Calculated properties

trigonal In4As3Sb(11-20) (space group P3m1), 8.9-Å-thick slab by GGA-PBE => E_vac − E_VBM 4.96 eV
alpha-cristobalite SiO2(001) (space group P41212), 8.8-Å-thick slab by HSE06@PBE => E_vac − E_VBM 9.50 eV [experimental value: SiO2 (amorphous): ionisation energy = 9.4 eV]
BiTeCl (space group P63mc), sheet, 2 layers by PBE+D3(BJ) (remark: doubtful) => E_vac − E_VBM 6.85 eV
ScAlN2 (space group P4/mmm), (110) surface, 4.3 Å film by GGA-PBE => E_vac − E_VBM 3.54 eV
monoclinic Al2In2N3P(010) (space group Cm), 7.0-Å-thick slab by RPBE+D3 => E_vac − E_VBM 5.27 eV
PbZnSeTe (space group R3m), sheet, 4 layers by LDA (remark: doubtful) => E_vac − E_VBM 5.18 eV
orthorhombic LiNa2N3O6(010) (space group Imm2), 5.1-Å-thick slab by revPBE => E_vac − E_VBM 4.76 eV
wurtzite InSb(11-20), 4.6-Å-thick slab by rev-vdW-DF2 => E_vac − E_VBM 5.15 eV [experimental value: InSb (F-43m): ionisation energy = 4.77 eV (photothreshold)]
orthorhombic Ga2InP2As(100) (space group Imm2), 6.1-Å-thick slab by GGA-PBE => E_vac − E_VBM 5.15 eV
rutile HfO2(001), 6.4-Å-thick slab by HSE06@PBE => E_vac − E_VBM 7.70 eV
beta-Ga2O3(100) (space group C2/m), 17.9-Å-thick slab by GGA-PBE => E_vac − E_VBM 7.02 eV
4H-SiC(10-10) (space group P63mc), d_slab = 8.0 Å, hydrogen termination by GGA-PBEsol => E_vac − E_VBM 5.01 eV
trigonal GaInPAs(11-20) (space group P3m1), 6.2-Å-thick slab by GGA-PBE => E_vac − E_VBM 5.38 eV
PdSr2O3, (001) slab, thickness ≈ 13 Å, Ca substituted for the outermost Sr by rev-vdW-DF2 => E_vac − E_VBM 3.89 eV
trigonal Ga3In2AlAs6(10-10) (space group P31m), 18.4-Å-thick slab by RPBE => E_vac − E_VBM 4.66 eV
AlN (space group Fm-3m), (110) surface, 5.7 Å film by LDA => E_vac − E_VBM 4.86 eV [experimental value: AlN (P63mc): ionisation energy = 9.5 eV (air-exposed epitaxial film, unchanged after sputter and anneal, synchrotron ARUPS)]